First-principles data

Ti4MnRh3 (P4/mmm, no. 123), Ir_Rh center (next to 1 Mn, 5 Rh and 8 Ti), 1 out of 12 by r2SCAN+SOC (remark: doubtful: the cells may differ in a second way, such as a distortion that only some of them made, so their differences needn't come from the stated change) => density of electronic states g(E) within roughly 0.4 eV on either side of the Fermi level 0.735 states/eV per atom
MgHfAs2(11-20) (R3m, no. 160), film thickness 9.5 Å by BEEF-vdW => calculated band gap 0.00 eV
lonsdaleite Si, vanadium at a substitutional site, 1 out of 36 by PBEsol => energy of substitution 2.99 eV
Sc2WBiO8(010) (Cmmm, no. 65), film thickness 3.4 Å by r2SCAN => γ_surf 1.03 J/m2
CaCoNiGe2(100) (I-4m2, no. 119), film thickness 4.0 Å by HSE06 => work function 3.86 eV
RuFeTe4 (P2/m, no. 10), I_Te center (3-fold site), 1 out of 16 by r2SCAN+rVV10 (remark: doubtful: the run may have ended in a false, metastable or unconverged electronic or spin state) => energy of substitution 1.14 eV
MgAgZn2(100) (I-4m2, no. 119), film thickness 6.1 Å by HISS => calculated band gap 0.00 eV
AgCu2Al(110) (P4mm, no. 99), film thickness 8.7 Å by LDA => work function 4.95 eV
Ni7In3(010) (C2/m, no. 12), film thickness 5.7 Å by r2SCAN => work function 4.49 eV
Pb2TiSnO6 (I4mm, no. 107) by PBEsol => average electron effective mass 0.32 m_e
PtAg3(100) (I4/mmm, no. 139), film thickness 4.0 Å by HSE12s+SOC => density of electronic states g(E) within roughly 0.2 eV on either side of the Fermi level 0.371 states/eV per atom
MgCdAgCu (F222, no. 22) by r2SCAN (remark: doubtful: the cell and its end members may not have kept one structure) => mixing energy relative to MgAg2Cu and MgCd2Cu in the I4/mmm structure -23.94 meV per atom
ordered In0.8Ga0.2P0.8Sb0.2(010) (Imm2, no. 44), film thickness 8.4 Å by PBEsol => EA 4.08 eV
Ba2ZrRhO6 (Fm-3m, no. 225), Sc_Zr center, 1 out of 4 by PBEsol => density of electronic states g(E) within roughly 0.4 eV on either side of the Fermi level 0.422 states/eV per atom, spin polarisation in the vicinity of the Fermi level -34.93 %, total spin moment ms of the cell 4.843 μ_B, largest local spin magnetic moment μ_spin 0.556 μ_B
Bi2OS2 (C2/m, no. 12), isolated sheet, 1 layer thick by r2SCAN+rVV10 => average electron effective mass 0.59 m_e
CsAuSe3 (C2/c), (001) surface, 10.6 Å film by r2SCAN+rVV10 => γ_surf 0.23 J/m2
PdNb2Se5S (Cm, no. 8) by r2SCAN+D3(BJ) => density ρ 6.133 g/cm³, mean nearest-neighbour distance 2.498 Å, length of lattice vector a 12.50 Å, length of lattice vector b 3.361 Å, unit-cell parameter c 10.37 Å, β angle of the conventional unit cell 116.6 deg
Cu2CdSiTe4 (Aem2, no. 39) by PET-MAD-S 1.6 (machine-learned potential) => E_form -0.17 eV per atom
BaGa2SiSe6 (P1, no. 1) by MS-PBEl => calculated largest gap near EF 2.641 eV, calculated occupied-unoccupied gap 2.641 eV [experiment: BaGa2SiSe6 (trigonal, R3): band gap = 2.88 eV]
ordered In0.2Al0.8As0.6Sb0.4(100) (C2, no. 5), film thickness 4.7 Å by r2SCAN => γ_surf 1.19 J/m2
MgSc2Ru4Al (P4/mmm, no. 123), Ge_Al center, 1 out of 4 by r2SCAN+SOC => density of electronic states g(E) within roughly 0.4 eV on either side of the Fermi level 0.938 states/eV per atom
HfAuAg, slab cut parallel to the (110) plane, approx. thickness 8 Å, Hg instead of the outermost Ag by LDA => density of electronic states g(E) within roughly 0.2 eV on either side of the Fermi level 0.681 states/eV per atom
YScPt2 (P4/mmm) by r2SCAN => mean atomic volume 19.4 Å³ per atom
Y5Pd4Ga(110) (P4/mmm, no. 123), film thickness 7.4 Å by r2SCAN => calculated band gap 0.00 eV